At the TASK on r2SCAN geometries level, silicon-doped c-BN (F-43m) (Si on 3.12% of N sites, 2.7×10²¹ Si atoms per cm³) (periodic doping, neutral charge state, lattice vectors held at pristine r2SCAN values, 3m symmetry at the dopant, SOC off) (remark: not checked against measurements; another form is close in energy, and other methods may prefer it) shows a calculated mean energy of the lowest minority-spin impurity band in the gap above the valence band edge of 2.03 eV, a calculated EIB,bottom − EV for the lowest minority-spin impurity band in the gap of 1.77 eV, a calculated top of the lowest minority-spin impurity band in the gap above the valence band edge of 2.31 eV, a filling of the lowest minority-spin dopant-induced band in the energy gap of 100 %, a silicon share of the lowest minority-spin impurity-derived band in the band gap of 27 % and a neighbor-atom character around Si of the lowest in-gap impurity band in the minority-spin channel of 32 %. At the r²SCAN level, a 3C-SiC crystal (F-43m) with 3.0×10²¹ zinc atoms per cubic centimeter incorporated on 6.25% of its carbon sites (neutral dopants arranged periodically, fixed undoped r2SCAN cell, without spin-orbit interaction) (remark: not checked against measurements; the valence band edge is ill-defined) shows a calculated mean energy of the lowest minority-spin impurity band in the gap above the valence band edge of 1.55 eV, a calculated EIB,bottom − EV for the lowest minority-spin impurity band in the gap of 1.37 eV, a calculated top of the lowest minority-spin impurity band in the gap above the valence band edge of 2.01 eV, a filling of the lowest minority-spin dopant-induced band in the energy gap of 84 %, a zinc share of the lowest minority-spin impurity-derived band in the band gap of 28 % and a neighbor-atom character around Zn of the lowest in-gap impurity band in the minority-spin channel of 31 %. At the r²SCAN level, cubic BN (F-43m) with Ge on 1.56% of the N sites (1.3×10²¹ cm⁻³) (periodic array of neutral dopants, at the undoped r2SCAN lattice, site symmetry 3m, no spin-orbit coupling) (remark: not checked against measurements; another form is close in energy, and other methods may prefer it) shows a calculated mean energy of the lowest minority-spin impurity band in the gap above the valence band edge of 1.82 eV, a calculated EIB,bottom − EV for the lowest minority-spin impurity band in the gap of 1.64 eV, a calculated top of the lowest minority-spin impurity band in the gap above the valence band edge of 2.05 eV, a filling of the lowest minority-spin dopant-induced band in the energy gap of 100 %, a germanium share of the lowest minority-spin impurity-derived band in the band gap of 35 % and a neighbor-atom character around Ge of the lowest in-gap impurity band in the minority-spin channel of 28 %.